First-principles data

BaO4Sb2 [P-1, no. 2] was studied in r2SCAN+rVV10, where its E_form equals -2.0 eV atom⁻¹. Within PBE, LiZn2AlS4 (lithium zinc aluminum sulfide) [Pmn21, no. 31] is found to have an E_form of -1.1 eV atom⁻¹. ZrNiGa2 [Cmcm] was studied in r2SCAN, where its E_form equals -0.6 eV atom⁻¹. FO4ThV [Pnma, no. 62] was studied in r2SCAN, where its E_form equals -3.4 eV atom⁻¹. Within r2SCAN+U, Ag2MnF6 (silver manganese fluoride) [P42/mnm, no. 136] is found to have an E_form of -2.0 eV atom⁻¹. LaPt2B [P6222] was studied in PBE, where its E_form equals -0.9 eV atom⁻¹. K3Ni2O6 [P1, no. 1] was studied in r2SCAN, where its E_form equals -1.2 eV atom⁻¹. EuZn intermetallic [Pm-3m, no. 221] was studied in PBE, where its E_form equals -0.3 eV atom⁻¹.